Simulation summary

We ran r2SCAN on a Zn atom (bonded to 4 O; 3.43 Å from the defect) at interstitial H (charge -1; as a hydroxyl; nearest metals Zn at 2.6 Å, Zn at 2.7 Å, In at 2.7 Å, In at 2.9 Å and Zn at 3.4 Å) in InGaZnO4 with an amorphous structure (remark: not checked against measurements; a learned potential made the glass; it may ionize in a larger cell; metals trap two of the electrons, and in HSE06 such forms are almost never as stable as charge +1; without the cell's charged background, about 0.2 eV higher per unit of positive charge; with the core hole its sign may differ) and found that its initial-state ΔBE(Zn 1s) vs. the Zn mean in the defect-free film is 0.24 eV and its Zn 1s binding energy shift without final-state effects, relative to the same atom in the absence of the defect is 0.02 eV.